* Rb$_{2}$TcBr$_{2}$I$_{4}$ (space group C2/m), (110) facet, slab thickness = 12.3 Å: HISS work function 6.09 eV
* TiPt$_{7}$ (space group I4/mmm), (100) facet, slab thickness = 5.8 Å: DFT (LDA) work function 5.59 eV
* SrPd$_{4}$Bi$_{2}$, (001) slab, slab thickness of about 11 Å, indexed in the ordered cell, Bi atoms nearest the surface replaced with Sn: N12 work function 3.63 eV
* NdIrSi$_{3}$ (space group I4mm), (100) facet, slab thickness = 4.2 Å: PBEsol+SOC work function 4.31 eV
* Ta$_{8}$Mo (space group I4/mmm), (101) facet, slab thickness = 12.3 Å: vdW-DF-C09 work function 3.43 eV
* SrMgPt2Zn (space group I-4m2), (100) surface, 8.3 Å film: DFT (PBEsol) work function 3.54 eV
* HgP$_{2}$ (space group P6$_{3}$/mmc), (11$\bar{2}$0) facet, slab thickness = 6.6 Å: DFT (PBEsol) work function 4.94 eV
* BaIrAs$_{2}$, (001) slab, slab thickness of about 11 Å, indexed in the ordered cell, Ir atoms nearest the surface replaced with Ni: HISS work function 3.52 eV
* NbPdSi (space group Pnma), (110) surface, 9.7 Å film: r²SCAN+rVV10 work function 4.24 eV
* CaRuNiSi$_{2}$ (space group I$\bar{4}$m2), (100) facet, slab thickness = 5.9 Å: hybrid DFT (HSE06) work function 4.21 eV
* Ca$_{3}$Mg$_{2}$Al$_{7}$, (100) slab, slab thickness of about 14 Å, indexed in the ordered cell, Al atoms nearest the surface replaced with Ga: SCAN+rVV10 (remark: doubtful: a label or description may not fit the structure that was computed) work function 3.45 eV
* Mn$_{3}$Al$_{2}$B$_{2}$ (space group Cmmm), (100) facet, slab thickness = 4.3 Å: DFT (r2SCAN) work function 4.22 eV
* Y2Sb, (001) film, about 8 Å thick: HSE12s work function 2.36 eV
* Co3NiSiGe (space group Pmn21), (100) surface, 3.7 Å film: hybrid DFT (HSE06) (remark: doubtful) work function 4.61 eV
* SrMgAu (space group Pnma), (001) facet, slab thickness = 13.4 Å: MS1 work function 2.46 eV
* Sn$_{2}$HgBi$_{2}$ (space group P$\bar{1}$), (001) facet, slab thickness = 23.0 Å: optB86b-vdW work function 4.26 eV
* Ti$_{2}$NbGe$_{6}$, (001) slab, t$_{film}$ ≈ 14 Å, surface ∥ parent {0001}_hex, Mo replacing the outermost Ti: HISS work function 4.62 eV
* BaSrAgBi (space group F$\bar{4}$3m), (110) facet, slab thickness = 5.7 Å: GAM (remark: doubtful) work function 2.84 eV
* ThN, (001) slab, thickness: approx. 13 Å: hybrid DFT (HSE06) work function 1.63 eV
* Sr$_{3}$MgIn$_{2}$ (space group P4/mmm), (110) facet, slab thickness = 5.7 Å: DFT (PBEsol) (remark: doubtful: this method may have relaxed the cell to another structure than the given one) work function 2.75 eV
* BaMnFeP$_{2}$ (space group I$\bar{4}$m2), (100) facet, slab thickness = 5.7 Å: DFT (PBEsol) work function 3.05 eV
* Sn$_{2}$AsTe (space group R3m), (11$\bar{2}$0) facet, slab thickness = 4.1 Å: r²SCAN+rVV10 work function 4.77 eV
* BeHfSi (space group P63/mmc), (11-20) surface, 3.7 Å film: LAK work function 4.37 eV
* Fe$_{2}$Pt$_{3}$Al (space group Cmmm), (010) facet, slab thickness = 17.5 Å: hybrid DFT (HSE06) work function 4.77 eV